According to DFT (r2SCAN), ZnP2 [Pna21] has a max. EO coefficient rij of 2.38 pm/V, a maximum electro-optic figure of merit n³r of 66.1 pm/V and a largest n³r divided by the dielectric constant along the field of 6.51 pm/V.

At the r2SCAN and r2SCAN+rVV10 level, rhombohedral ordered Mg0.5Cd0.5Te [R3m] shows a max. EO coefficient rij of 4.53 pm/V, a maximum electro-optic figure of merit n³r of 68.3 pm/V and a largest n³r divided by the dielectric constant along the field of 7.86 pm/V.

At the DFT (r2SCAN) level, CaNbO2N [Pmc21] shows a max. EO coefficient rij of 35.3 pm/V, a maximum electro-optic figure of merit n³r of 648 pm/V and a largest n³r divided by the dielectric constant along the field of 17.1 pm/V.

At the r2SCAN and r2SCAN+rVV10 level, rhombohedral ordered Sr0.5Ca0.5Te0.5Se0.5 [R3m] shows a max. EO coefficient rij of 0.41 pm/V, a maximum electro-optic figure of merit n³r of 4.98 pm/V and a largest n³r divided by the dielectric constant along the field of 0.46 pm/V.

According to DFT (r2SCAN), hexagonal SnCuLa3S7 [P63] has a max. EO coefficient rij of 1.24 pm/V, a maximum electro-optic figure of merit n³r of 21.0 pm/V and a largest n³r divided by the dielectric constant along the field of 1.09 pm/V.

At the r2SCAN and r2SCAN+rVV10 level, orthorhombic ordered In0.2Al0.8Sb [Imm2] shows a max. EO coefficient rij of 2.85 pm/V, a maximum electro-optic figure of merit n³r of 102 pm/V and a largest n³r divided by the dielectric constant along the field of 8.28 pm/V.

According to r2SCAN and r2SCAN+rVV10, triclinic GaSeS [P1] has a max. EO coefficient rij of 11.0 pm/V, a maximum electro-optic figure of merit n³r of 277 pm/V and a largest n³r divided by the dielectric constant along the field of 23.2 pm/V.

According to DFT (r2SCAN), tetragonal ZnAgAsO4 [I-4] has a max. EO coefficient rij of 1.83 pm/V, a maximum electro-optic figure of merit n³r of 12.1 pm/V and a largest n³r divided by the dielectric constant along the field of 1.36 pm/V.

At the r2SCAN and r2SCAN+rVV10 level, tetragonal SiTe2 [I-42d] shows a max. EO coefficient rij of 6.42 pm/V, a maximum electro-optic figure of merit n³r of 149 pm/V and a largest n³r divided by the dielectric constant along the field of 14.9 pm/V.

According to r2SCAN and r2SCAN+rVV10, defect chalcopyrite Al2CdTe4 [I-4] has a max. EO coefficient rij of 4.48 pm/V, a maximum electro-optic figure of merit n³r of 86.0 pm/V and a largest n³r divided by the dielectric constant along the field of 8.95 pm/V.

At the DFT (r2SCAN) level, tetragonal AlAsO4 [I-4] shows a max. EO coefficient rij of 1.60 pm/V, a maximum electro-optic figure of merit n³r of 5.56 pm/V and a largest n³r divided by the dielectric constant along the field of 1.37 pm/V.

According to DFT (r2SCAN), Li5BiO5 [C2/m] has a max. EO coefficient rij of 0.00 pm/V, a maximum electro-optic figure of merit n³r of 0.00 pm/V and a largest n³r divided by the dielectric constant along the field of 0.00 pm/V.